Computed values

Compound  Space group  Case  Method  Remark  Result
amorphous Al2O3 surface with an OH density of 7.2 nm⁻²  -  reaction O-H* + Ru(cymene)(chd) → O-Ru(cymene)(chd·H)* (Ru(cymene)(chd) = (1,3-cyclohexadiene)(p-cymene)ruthenium), 1.11 nm² cell  rev-vdW-DF2//r2SCAN+rVV10  r2SCAN+rVV10 missed its lab check on barriers; a lower path may exist; crowded by its periodic images; includes a surface proton's move; one patch of a glass that a learned potential made; the saddle may be that of another motion; the slab has a lower form  barrier height measured from the adsorbed state 1.01 eV
the gas-phase dissociative electron attachment e⁻ + NHBr2 → NHBr⁻ (as loosely held pieces) + Br  -  -  CCSD(T)//ωB97X-D3(BJ)  not checked against measurements  thermodynamic threshold (T = 0 K) -0.01 eV
P42/nmc tetragonal HfO2, Ni on 3.12% of cation sites, compensating O vacancies on 1.56% of O sites  -  stress-free, one quasi-random Hf31NiO63 cell  r2SCAN+rVV10  the tetragonal cell is distorted, and is tetragonal only on average; the cell is held, and may deform if free; the atoms moved further after the cell was relaxed, which leaves some stress  effective phonon frequency of the polar modes 165 cm^-1
monoclinic ZrO2  P21/c  N on O's site, charge 0, spin 1/2, on the O site with 3 Zr at a mean 2.09 Å, about C1 symmetry, nucleus: Zr with 6 O at 2.05 to 2.27 Å and 1 N at 2.12 Å, 2.12 Å from the atom with the most spin  HSE06  this charge is never the stable one; the isotropic part lacks core polarization  ⁹¹Zr dipolar hyperfine term T (A∥ = a_iso + 2T) -0.92 MHz
clean Co(0001)  -  HfCl4 adsorbed on a full inhibitor layer of acetylacetone (enol) (bound by Hacac → C5H7O2* + ½ H2; 2.7 per nm²), 1.47 nm² cell, gas at 10 Pa  transition-state theory on r2SCAN+rVV10  not checked against measurements; with estimated vibrations  log10 of the equilibrium fractional coverage by the intact molecule at 250 °C, ignoring reactions -9.2
isolated neutral V–Cr diatomic system  -  lowest electronic state found  scalar-relativistic r2SCAN  -  ε_HOMO(R = 0.2 Å) -5.11 eV; ε_HOMO(R = 0.25 Å) -3.36 eV; ε_HOMO(R = 0.3 Å) -4.55 eV; ε_HOMO(R = 0.35 Å) -4.43 eV; ε_HOMO(R = 0.4 Å) -4.75 eV; ε_HOMO(R = 0.45 Å) -4.74 eV
a-SiO2 (4.1 OH/nm²)  -  band of the O-H stretch of OH bonded to Si (2 modes per cell) at the reacting site after the step O-H* + O-HfCl3* → (O)2HfCl2* + HCl (earlier: HfCl4 binds at O-H and loses Cl as HCl), 1.5 nm² cell  PBEsol  not checked against measurements; one small patch, and a learned potential made the glass; the product may have lower forms; rough, from few k-points  IIR per cell (in-plane, x + y) 300 km/mol
isolated neutral Al–K diatomic system  -  lowest electronic state found, classical scattering by the repulsive part of the potential, by centre-of-mass energy  scalar-relativistic CCSD(T)  not checked against measurements  transport cross section at 100 eV 3.37 Å²; transport cross section at 300 eV 1.72 Å²; transport cross section at 1000 eV 0.749 Å²; transport cross section at 3000 eV 0.316 Å²
Ru(C2H5)Cp(CO)2 adsorbed on Ru(0001) precovered with 5.0 C2H5 per nm²  -  1.59 nm² cell  r2SCAN+rVV10//rev-vdW-DF2  the same calculation in rev-vdW-DF2 missed its lab check on clean surfaces; the layer rearranges into a higher form than its reference, and a lower one may exist; the search may have missed a lower arrangement of the layer; it binds differently on the clean surface  adsorption energy relative to that on the clean surface (positive = destabilized) 1.70 eV
Co at the Σ13 (431)[-111] symmetric tilt grain boundary in fcc Cu  -  substituting for Cu, 3.07 solute atoms per nm²  LDA + Landauer transport  the same calculation in r2SCAN missed its lab check on pure metals' clean boundaries; the functionals differ widely on the added resistance; what a magnetic solute adds depends strongly on the functional; may not be converged  solute-induced increase in specific grain boundary resistance 0.305 fΩ m²; areal resistance 0.442 fΩ m²; average probability of electron reflection 33.9 %; Landauer conductance divided by cross-sectional area 0.7668 ×10¹⁵ S/m²
magnesium- and silicon-codoped wurtzite AlN, with 4.17% and 4.17% of cation sites occupied, respectively  -  stress-free, one quasi-random Al44Mg2Si2N48 cell  r2SCAN+rVV10  -  CN_eff(Al) 4.0; mean Al bond length 1.888 Å; CN_eff(Mg) 4.0; mean Mg bond length 2.028 Å; CN_eff(Si) 4.0; mean Si bond length 1.774 Å
monoclinic hafnium dioxide  P21/c  Re_Hf, net spin 3 μB at charge -2 and 2 μB at charge -3, in a metastable form at charge -3  HSE06  one charge is never the lowest (negative U); the spin is unsure  trap level Et − Ev (2−/3−) 5.54 eV; trap depth Ec − Et (2−/3−) 0.18 eV
low-density a-InGaZnO4 (ρ = 5.53 g/cm³)  -  O atom (of a hydroxyl; neighbours Ga at 1.93 Å (which has 4 O), Zn at 2.03 Å (5 O); H at 0.968 Å; 0.97 Å from the defect) at interstitial H (charge -1; as a hydroxyl; nearest metals Ga at 2.4 Å, Zn at 2.5 Å, In at 3.1 Å, Ga at 3.4 Å and Zn at 3.6 Å)  r²SCAN  not checked against measurements; a learned potential made the glass; metals trap two of the electrons, and in HSE06 such forms are almost never as stable as charge +1; includes a lasting rearrangement of the glass; without the cell's charged background, about 0.2 eV higher per unit of positive charge; with the core hole its sign may differ  initial-state chemical shift of the O 1s binding energy from its mean in the defect-free film 1.13 eV; O 1s BE shift (initial state only, same atom, defective minus pristine) 1.62 eV
a-In-Zn-O (In:Zn = 5:1) containing an O_i defect  -  at a site where it rests at charge 0 as a peroxide ion, with O bonded to In at 2.24 Å, In at 2.26 Å, In at 2.48 Å, and O bonded to Zn at 1.99 Å, In at 2.16 Å, In at 2.47 Å, Fermi level at the conduction band minimum, against ½O2  r²SCAN  a learned potential made the glass; not checked against measurements, and a related check on crystals missed; one site in one model  ΔEf (charge 0) 0.52 eV; ΔEf (charge -2) -0.41 eV
gaseous HfCl2(OH)2  -  name: dichlorodihydroxohafnium  ωB97X-D3(BJ)  -  centre-to-ligand Hf–Cl distance 2.355 Å; centre-to-ligand Hf–O distance 1.902 Å; Cl–Hf–Cl valence angle 110 deg; angle Cl-Hf-O 109 deg; O–Hf–O valence angle 111 deg
additional ruthenium atom in the amorphous Y2Si2O7 matrix  -  mean over cells' lowest sites  PBEsol on r2SCAN geometries  not checked against measurements; a learned potential made the glass  trap level Et − Ev (4+/3+) 0.78 eV; trap level Et − Ev (3+/2+) 1.25 eV; trap level Et − Ev (2+/1+) 2.05 eV; trap level Et − Ev (1+/0) 2.23 eV; trap level Et − Ev (0/1−) 3.15 eV